| formula | space group | functional | formation energy from the elements [eV atom⁻¹] |
|---|---|---|---|
| InGaAlP3 | P3m1 | DFT-PBEsol | -0.4 |